Compound; Symmetry; System; Functional; Remark; Isotropic hyperfine constant a_iso of ¹³⁹La [MHz]; Axial component T of the ¹³⁹La A-tensor (A∥ = a_iso + 2T) [MHz]
hexagonal La2O3; P-3m1; Al on La's site next to a vacancy of O, charge -2, spin 1, on the O site with 4 La at a mean 2.39 Å, about C1 symmetry, nucleus: La with 6 O at 2.38 to 2.85 Å, 3.92 Å from the atom with the most spin; HSE; "hardly checked against measurements for such a metal; the ground state is unsure; probably depends on the cell's size; the orbital term is left out, and may be large; the isotropic part lacks core polarization"; 34.8; 6.98